[r2SCAN meta-GGA] regular Ga–O bond near the interface between amorphous InGaZnO4 and amorphous Al2O3 on top of it, 1.1 Å into the amorphous InGaZnO4 from interface 2, total charge 0, reaction: Ga-O + H2 → Ga-H + H-O (remark: one path at one site in one model; may include a change elsewhere in the stack; the bonds that change differ from those named; not checked against measurements): E_TS − E_IS = 0.60 eV, E_TS − E_FS = 0.12 eV, reaction energy = 0.49 eV
[HSE06 hybrid DFT] regular Si-O bond near the interface of SiO2 on Si(001), 0.7 Å into the amorphous SiO2 from interface 1, total charge 0, reaction: among the atoms of Si-O + H2O, a step that breaks O-H and forms Si-O and O-H (remark: one path at one site in one model; a more direct path may be much lower; the reactants have a lower arrangement; not checked against measurements): E_TS − E_IS = 1.08 eV
[HSE06 hybrid DFT] •Si≡C3 defect near the SiO2/4H-SiC(11-20) interface, 0.8 Å into the 4H-SiC from interface 2, total charge +1, reaction: Si-H + H in a bond of the channel → bare Si + H2 (remark: one path at one site in one model; an end point may not be fully relaxed; a higher saddle may be missing; more than one step, with one saddle converged; the path dips below its start; this method missed its lab check): E_TS − E_IS = 0.87 eV
[HISS] •Si≡Si3 defect near the Si2N2O/Si(001) interface, 1.0 Å into the Si from interface 2, total charge -1, reaction: Si-H → H in one of that atom's back bonds (remark: one path at one site in one model; a carrier stays in the bands, so the reacting atoms have another charge; the same calculation in HSE06 missed its lab check): E_TS − E_IS = 1.85 eV, E_TS − E_FS = 0.33 eV, reaction energy = 1.52 eV
[HSE06 hybrid DFT] near-interfacial V_O in an amorphous HfO2/InGa3Zn2O8 bilayer, both layers amorphous, 0.1 Å into the amorphous HfO2 from interface 2, total charge +1, reaction: H in the O vacancy → the vacancy + H on a nearby anion (remark: one path at one site in one model; not checked against measurements): E_TS − E_IS = 1.41 eV
[HSE06 hybrid DFT] trivalent Si center back-bonded to two Si atoms and one O atom near the interface of Si(001)/SiO2/HfO2, 0.6 Å into the Si from interface 1, the upper (001) face of Si against SiO2, total charge 0, reaction: Si• + H2O → Si-OH + H (remark: one path at one site in one model; the molecule starts bonded to another atom; the released atom ends up bonded, not free; an end point may not be fully relaxed; not checked against measurements): E_TS − E_IS = 2.09 eV
[r2SCAN meta-GGA] regular In–O bond near the interface between amorphous InGaZn4O7 and amorphous Al2O3 on top of it, 2.0 Å into the amorphous InGaZn4O7 from interface 2, total charge 0, reaction: among the atoms of In-O + HF, a step that breaks In-O, Zn-F, Zn-O, Zn-O, O-H and Al-O and forms In-F, Zn-O, Zn-O, Zn-F, O-Al, Al-O and O-H (remark: one path at one site in one model; a more direct path may be much lower; not checked against measurements): E_TS − E_IS = 0.46 eV, E_TS − E_FS = 0.99 eV
[r2SCAN+rVV10] •Si≡Si3 defect near the Al2O3/Si(001) interface, 0.5 Å into the Si from interface 2, the lower (001) face of Si against Al2O3, total charge 0, reaction: Si• + H2O → Si-OH + H (remark: one path at one site in one model; the released atom ends up bonded, not free; the start was held apart, and is no minimum; the path dips below its start; not checked against measurements): E_TS − E_IS = 0.82 eV